r2SCAN predicts that interfacial Cu in the Ir(111)/Al₂O₃(0001) coincidence interface (alpha polymorph of Al₂O₃, Al-terminated) (area per solute 0.77 nm², supercell with 3:1 surface cells, rotation angle 30°, in-plane strains in Al₂O₃ of -1.1% and -1.1%) (remark: not checked against measurements; an idealized interface, with no sites tried inside the Al2O3; the cell's two interfaces act on each other across the thin layer) has a free-surface segregation energy from a substitutional site in bulk Ir (negative if bound) (solute on the Ir fracture surface) of -0.36 eV.
r2SCAN predicts that Mn at the Ir(111)/3C-SiC(111) coincidence interface with Si-terminated SiC (area per solute 0.77 nm², supercell with 4:3 surface cells, rotation angle 30°, in-plane strains in SiC of 1.9% and 1.9%) (remark: not checked against measurements; an idealized interface, with no sites tried inside the SiC; the conductor would break within itself first) has a free-surface segregation energy from a substitutional site in bulk Ir (negative if bound) (solute on the Ir fracture surface) of -0.36 eV.
r2SCAN gives Ag at the Σ5 symmetric tilt grain boundary on the (310) plane with [001] tilt axis in fcc Ir (A = 0.94 nm² per solute) (remark: not checked against measurements) a free-surface segregation energy from a substitutional site in bulk Ir (negative if bound) (solute at its most stable site on either fracture surface) of -2.29 eV.
r²SCAN+rVV10 predicts that Cu at the coincidence interface of Ir(111) with two sheets of graphene (one solute atom per 0.83 nm², matched at 13:16 surface cells, rotated by 13.9°, graphene strained by -0.5% and -0.5%) (remark: not checked against measurements; an idealized interface, with no sites tried inside the graphene) has a free-surface segregation energy from a substitutional site in bulk Ir (negative if bound) (solute on the graphene fracture surface) of 2.98 eV.